First-principles data

When ZnCu (Pm-3m) is measured, the density is 8.32 g/cm³ (zhanghengite, calculated from X-ray cell). When β-brass (ZnCu) [#221] is calculated with r2SCAN, the mass per unit volume is 8.61 g cm⁻³, the energy relative to competing phases is 2 meV atom⁻¹, the cohesive energy is 2.79 eV atom⁻¹ and the DOS at E_F is 0.23 per eV per atom.
We ran r2SCAN on LaNi9Ge4 [I4/mcm] and found that its V/N is 13.1 Å³/atom.
We ran r2SCANh on K7BaPdTa7O24 [R3m] and found that its net magnetization is 0.00 μB per atom.
Measurements on ZnIn2Te4 (I-4) find a density of 5.83 g/cm³ (defect chalcopyrite). We ran r2SCAN+rVV10 on defect chalcopyrite zinc indium telluride and found that its mass per unit volume is 5.72 g cm⁻³, its energy relative to competing phases is -17 meV atom⁻¹ and its cohesive energy is 2.90 eV atom⁻¹.
When CdLi₂GeO₄ [#31] is calculated with r2SCAN, the mass per unit volume is 4.70 g cm⁻³ and the cohesive energy is 4.37 eV atom⁻¹.
We ran r2SCAN on the (11-1) surface of Sr10As2S7 [P21/c] (remark: may be polar) and found that its specific surface energy is 0.59 J/m2.
When orthorhombic barium indium oxide is calculated with r2SCAN, the hydrogenic donor binding energy is 24.2 meV, the a_B* of a hydrogen-like donor is 20.8 angstrom and the ε_static (point-charge screening) is 14.2.
We ran r2SCAN on Mn₆Li₅O₁₆ [#155] and found that its V/N is 9.8 Å³/atom.
We ran HSE06 on KScO2 [I-42d] and found that its net magnetization is 0.00 μB per atom.
When Cu₃W₇Zr₂ [#123] is calculated with r2SCAN, the mass per unit volume is 14.40 g cm⁻³, the energy relative to competing phases is 106 meV atom⁻¹, the cohesive energy is 6.56 eV atom⁻¹ and the DOS at E_F is 0.51 per eV per atom.
We ran r2SCAN on Ti₂Hf₂C₃ [#12] and found that its net magnetization is 0.00 μB per atom.
We ran r2SCAN on ZrHf₃Si₂ [#65] and found that its formation energy from the elements is -0.80 eV atom⁻¹.